DFT results

According to r2SCAN + Boltzmann transport, GaPtSc (No. 62) (remark: this method missed its lab check) has a ρa(373 K), phonon-limited of 28.7 μΩ·cm, an electrical resistivity due to phonon scattering at 373 K, current along b of 34.0 μΩ·cm, a ρc(373 K), phonon-limited of 52.6 μΩ·cm and a direction-averaged phonon-limited resistivity at 373 K of 36.0 μΩ·cm. At the RPBE + Boltzmann transport level, Ta3B4 (Immm) (remark: the same calculation in r2SCAN missed its lab check) shows a ρa(373 K), phonon-limited of 11.4 μΩ·cm, an electrical resistivity due to phonon scattering at 373 K, current along b of 14.8 μΩ·cm, a ρc(373 K), phonon-limited of 16.4 μΩ·cm and a direction-averaged phonon-limited resistivity at 373 K of 13.9 μΩ·cm.